| compound | symmetry | theory | result |
|---|---|---|---|
| tetragonal TlSr$_{2}$Nb$_{3}$O$_{10}$ | P4/mmm | r2SCAN meta-GGA | hole mass (in the ab plane) 2.1 m_e; hole mass (along c) 2.7 m_e |
| monoclinic CsCuTe | C2/m | r2SCAN+rVV10 | hole mass (along b) 0.17 m_e; hole mass (at 2° from c) 9.3 m_e; hole mass (at 2° from the normal to the bc plane) 25 m_e |
| triclinic C$_{13}$H$_{22}$O$_{4}$ | P$\bar{1}$ | r2SCAN+rVV10 | hole mass (at 9° from a) 8.4 m_e; hole mass (along [111]) 15 m_e |
| trigonal KNaTeCl$_{6}$ | P312 | r2SCAN+rVV10 | hole mass (in the ab plane) 10 m_e; hole mass (along c) 3.3 m_e |
| triclinic (C$_{4}$H$_{4}$N$_{2}$)(C$_{6}$H$_{2}$O$_{2}$F$_{4}$) | P$\bar{1}$ | r2SCAN+rVV10 | hole mass (along a) 3.3 m_e |
| orthorhombic AlAsTe | Pca2$_{1}$ | r2SCAN meta-GGA | hole mass (along c) 0.28 m_e; hole mass (along a) 0.33 m_e; hole mass (along b) 0.53 m_e |
| AgBiCdF6 | P-6 | r2SCAN meta-GGA | hole mass (in the ab plane) 46 m_e; hole mass (along c) 7.0 m_e |
| KLi2YCl6 | R3 | r2SCAN+rVV10 | hole mass (in the ab plane) 5.0 m_e; hole mass (along c) 20 m_e |
| LuAg(SO4)2 | P21/m | r2SCAN meta-GGA | hole mass (along b) 1.3 m_e; hole mass (along a) 4.8 m_e |
| monoclinic Mg$_{3}$TeSe$_{2}$ | Cc | r2SCAN+rVV10 | hole mass (normal to the ab plane) 0.60 m_e; hole mass (along a) 2.3 m_e; hole mass (along b) 9.7 m_e |
| monoclinic ordered Cs$_{0.5}$Rb$_{1.5}$InBr$_{3}$ | C2/m | r2SCAN+rVV10 | hole mass (along b) 6.3 m_e; hole mass (at 16° from c) 10 m_e; hole mass (at 16° from the normal to the bc plane) 14 m_e |
| triclinic VSbO$_{2}$F$_{6}$ | P$\bar{1}$ | r2SCAN+rVV10 | hole mass (along [10−1]) 6.2 m_e; hole mass (at 4° from b) 49 m_e |
| tetragonal Ra$_{3}$VO$_{5}$ | I4/mcm | r2SCAN+U | hole mass (in the ab plane) 39 m_e; hole mass (along c) 34 m_e |
| orthorhombic Cs$_{2}$CaI$_{3}$Br | Immm | r2SCAN+rVV10 | hole mass (along b) 2.5 m_e; hole mass (along c) 2.7 m_e; hole mass (along a) 12 m_e |
| monoclinic NaCrP$_{2}$Se$_{6}$ | C2 | r2SCAN+rVV10 | hole mass (along b) 1.5 m_e; hole mass (at 5° from the normal to the bc plane) 1.6 m_e; hole mass (at 5° from c) 3.2 m_e |
| AcGaWO6 | P312, no. 149 | r2SCAN meta-GGA | hole mass (in the ab plane) 2.2 m_e; hole mass (along c) 1.4 m_e |
| orthorhombic Ba(ClO$_{4}$)$_{2}$ | Fddd | r2SCAN meta-GGA | hole mass (along b) 5.3 m_e; hole mass (along a) 6.2 m_e |
| NbBr3Cl | C2/m | r2SCAN+rVV10 | hole mass (along b) 5.4 m_e; hole mass (at 3° from a) 34 m_e |
| monoclinic RbTlGeOSeS | C2/m | r2SCAN+rVV10 | hole mass (along b) 0.22 m_e; hole mass (at 8° from a) 8.9 m_e; hole mass (at 8° from the normal to the ab plane) 16 m_e |
| monoclinic ZnTi(BO$_{3}$)$_{2}$ | P2$_{1}$/c | r2SCAN meta-GGA | hole mass (at 28° from the normal to the bc plane) 1.7 m_e; hole mass (at 8° from [10−1]) 6.2 m_e; hole mass (along b) 6.2 m_e |
| SrSnBr4 | C2/m | r2SCAN+rVV10 | hole mass (normal to the ab plane) 0.79 m_e; hole mass (along b) 0.93 m_e; hole mass (along a) 2.9 m_e |
| monoclinic ordered InSb$_{0.5}$P$_{0.5}$ | Cm | r2SCAN+rVV10 | hole mass (along b) 0.079 m_e; hole mass (at 24° from the normal to the ab plane) 0.49 m_e; hole mass (along [10−1]) 3.2 m_e |
| layered perovskite NaLaTiO$_{4}$ | - | r2SCAN meta-GGA | hole mass (in the ab plane) 4.6 m_e |
| monoclinic K$_{2}$Y$_{4}$Cu$_{4}$Se$_{9}$ | C2/m | r2SCAN meta-GGA | hole mass (along b) 0.35 m_e; hole mass (at 8° from c) 1.7 m_e; hole mass (at 8° from the normal to the bc plane) 3.1 m_e |